First-principles data

Formula & Case & Theory & Remark & Result \\
\hline
Al₃Sc(111)/Ru(0001) coincidence interface containing interstitial oxygen & minimum-energy interstitial site, Γ = 1/(0.87 nm²), surface cells 3:13, twist θ = 16.1°, strain ε(Ru) = 2.7% and 2.7% & r²SCAN & not checked against measurements; an idealized interface, with no sites tried inside the Ru & segregation energy relative to an interstitial site in bulk Al₃Sc (negative = favourable) -0.55 eV \\
interstitial O in the Σ5 (210)[001] symmetric tilt GB of the L1_2 phase Al₃Sc & best interstitial site found, one segregated atom per 1.12 nm² of boundary plane & r²SCAN & not checked against measurements & segregation energy relative to an interstitial site in bulk Al₃Sc (negative = favourable) -0.72 eV \\
B interstitial at the coincidence-lattice interface between Al₃Sc(111) and Ti-terminated TiN(111) & most stable interstitial site, one solute atom per 0.87 nm², matched at 1:4 surface cells, rotated by 0°, TiN strained by -3.4% and -3.4% & r²SCAN & not checked against measurements; an idealized interface, with no sites tried inside the TiN & segregation energy relative to an interstitial site in bulk Al₃Sc (negative = favourable) -0.46 eV \\
interstitial carbon at the coincidence boundary between Al₃Sc(111) and the Ta-terminated (0001) surface of WC-type TaN & one solute per 0.87 nm² of interface, lattice-matched at 1:4 surface cells with a 0° twist, mismatch strain of -1.6% and -1.6% taken up by TaN & RPBE & not checked against measurements; an idealized interface, with no sites tried inside the TaN & segregation energy at the most stable site, relative to an interstitial site in bulk Al₃Sc (negative = favourable) -0.61 eV \\